GGA-PBEsol gives monoclinic Cu₂BiS₃ (P2₁/c) an atomic volume of 21 Å^3/atom.
LDA gives cubic Zr₃Cu₂Zn (Fd3̄m) (6 GPa) a N(E) within ~0.4 eV of EF of 0.947 states/eV per atom.
GGA-PBEsol predicts that monoclinic GeSiCSn (Cm) ((001) in-plane biaxial strain of +1.5%) has an atomic volume of 18 Å^3/atom.
LAK predicts that cubic NbW₂Al (Fm3̄m) has an atomic volume of 17 Å^3/atom.
r²SCAN gives trigonal ordered Si₀.₅Ge₀.₅ (P3m1) (remark: doubtful: it includes the strain energy of another functional's geometry) an enthalpy of formation of 0.0 eV per atom.
r²SCAN gives tetragonal Pd (I4/mmm) a N(E) within ~0.2 eV of EF of 1.354 states/eV per atom and a ⟨vF⟩ of 4.487 10⁵ m/s.
GGA-PBE gives cubic ordered KI₀.₇₅Cl₀.₂₅ (Pm3̄m) a bulk elastic modulus of 12 GPa.
r²SCAN predicts that Ba3ZrSn2O9 (Cmmm) (on the lattice of Ba3ZrTi2O9) has a me* of 0.35 m₀.
LDA gives W6C5 (C2/m) an avg. NN distance at the W site (5 neighbors) of 2.172 Å.
GGA-PBEsol predicts that B2 MnPd (Pm-3m) (+1% biaxial strain in the (001) plane) has a total magnetic moment per atom of 0.0 μ_B/atom.
GGA-PBE gives cubic VRuSb (F4̄3m) (using the NbRuSb cell parameters) a Voigt-Reuss-Hill Poisson ratio ν_VRH of 0.344, a speed of sound (longitudinal, polycrystalline) of 4.688 km/s, a transverse elastic wave velocity in the polycrystal of 2.287 km/s and a Debye temperature derived from elastic moduli of 283.5 K.
GGA-PBE gives tetragonal ordered SnS₀.₅Te₀.₅ (P4/mmm) (2 GPa) an atomic volume of 28 Å^3/atom.
r²SCAN+rVV10 gives NbW2MoS8 (Pmm2) (+2% biaxial strain in the (010) plane, other dimensions held) a N(E) within ~0.4 eV of EF of 0.209 states/eV per atom.
GGA-PBEsol gives rhombohedral Hf₂Zr₂C₃N (R3̄m) a cell parameter a of 3.265 Å, a c-axis lattice parameter of 31.89 Å, a mass density of 9.975 g/cm³, a nearest-neighbor distance averaged over all atoms of 2.290 Å, a shortest center-to-vertex distance in the C coordination polyhedron of 2.279 Å and a maximum first-shell C–neighbour separation r_max of 2.327 Å.
r²SCAN predicts that delafossite CuAlO₂ (R3̄m) (+1.6% equibiaxial strain in (0001), other strain components zero) has a strain energy of 5.320 meV/atom and an average in-plane stress (σxx + σyy)/2 (tensile > 0) of 5.991 GPa.
rVV10 gives monoclinic CrPtS₄ (P2/m) a min. optical phonon freq. at Γ (imag. as negative) of 105.8 cm^-1.